MnTaTi, film, in (110) orientation,, about 11 Å thick; r²SCAN; DOS near E_F (about ±0.2 eV): 0.751 states/eV per atom
ruthenium monohydride(110) surface (#225), 5.6 Å film; GGA-PBEsol; DOS near E_F (about ±0.2 eV): 0.757 states/eV per atom
Ir2MgZn6, film, in (11-20) orientation,, about 7 Å thick ({10-10} on the underlying hexagonal axes), with In for the outermost Zn; GGA-PBEsol; DOS near E_F (about ±0.2 eV): 0.413 states/eV per atom
CoNi4Rh4 (#139); DFT-LDA; DOS near E_F (about ±0.2 eV): 1.495 states/eV per atom; electron spin polarization in an energy window around E_F: -6.76 %; largest local magnetic moment (spin contribution): 1.648 μ_B
AsPdRu(110) surface (#216), 6.1 Å film; DFT-LDA; DOS near E_F (about ±0.2 eV): 0.995 states/eV per atom
Co2Ni2Pt(110) surface (#139), 5.5 Å film; GGA-PBEsol; DOS near E_F (about ±0.2 eV): 1.493 states/eV per atom; electron spin polarization in an energy window around E_F: -57.82 %; largest local magnetic moment (spin contribution): 1.920 μ_B
PdSc(110) surface (#63), 9.4 Å film; r2SCAN+D3(BJ)-ATM; DOS near E_F (about ±0.2 eV): 0.787 states/eV per atom
Ti4Mo (P21/m), (100) surface, 8.9 Å film; r²SCAN; DOS near E_F (about ±0.2 eV): 1.356 states/eV per atom
AlLuSi(100) surface (#63), 7.9 Å film; HISS+SOC (remark: doubtful); DOS near E_F (about ±0.2 eV): 0.374 states/eV per atom
HfN2Zr3(010) surface (#38), 3.8 Å film; GGA-PBEsol; DOS near E_F (about ±0.2 eV): 0.825 states/eV per atom
MgRh2Si(110) surface (#225), 6.3 Å film; r²SCAN; DOS near E_F (about ±0.2 eV): 0.469 states/eV per atom
MgPd2Zn(110) surface (#123), 4.2 Å film; DFT-LDA (remark: doubtful); DOS near E_F (about ±0.2 eV): 0.487 states/eV per atom
AuCaSrZn(010) surface (#38), 8.6 Å film; MVS; DOS near E_F (about ±0.2 eV): 0.706 states/eV per atom
AuCuHfTi(110) surface (#99), 4.6 Å film; r²SCAN (remark: doubtful); DOS near E_F (about ±0.2 eV): 0.987 states/eV per atom
IrPt8 (I4/mmm), (001) surface, 7.8 Å film; r2SCAN+SOC; DOS near E_F (about ±0.2 eV): 1.424 states/eV per atom
CoNi2Cu (I4/mmm), (100) surface, 5.2 Å film; WC; DOS near E_F (about ±0.2 eV): 1.317 states/eV per atom; electron spin polarization in an energy window around E_F: -75.93 %; largest local magnetic moment (spin contribution): 1.930 μ_B
AuCo2Sc4(0001) surface (#166), 21.3 Å film; GGA-PBEsol; DOS near E_F (about ±0.2 eV): 0.620 states/eV per atom
Ag2AlBa (#194); GGA-PBEsol; DOS near E_F (about ±0.2 eV): 0.546 states/eV per atom; G_VRH: 20.60 GPa; Hill-averaged Young's modulus: 53.83 GPa; C11: 100.3 GPa; C12: 36.01 GPa; C13: 21.55 GPa
AuInPd4(100) surface (#12), 16.8 Å film; r²SCAN (remark: doubtful); DOS near E_F (about ±0.2 eV): 0.447 states/eV per atom
Fe3Pt, film, in (100) orientation,, about 7 Å thick; GGA-PBEsol; DOS near E_F (about ±0.2 eV): 1.067 states/eV per atom; electron spin polarization in an energy window around E_F: -56.99 %; largest local magnetic moment (spin contribution): 2.983 μ_B
IrO4Ru(010) surface (#65), 6.3 Å film; GGA-PBEsol; DOS near E_F (about ±0.2 eV): 0.587 states/eV per atom
MgNi2Si2, film, in (100) orientation,, about 11 Å thick (on the ordered crystal's own axes), with Cd for the outermost Mg; HSE; DOS near E_F (about ±0.2 eV): 0.317 states/eV per atom
Bi2In3Sr2(100) surface (#12), 16.8 Å film; HSE; DOS near E_F (about ±0.2 eV): 0.351 states/eV per atom
CaMgIn (P4/nmm); HSE (remark: doubtful); DOS near E_F (about ±0.2 eV): 0.341 states/eV per atom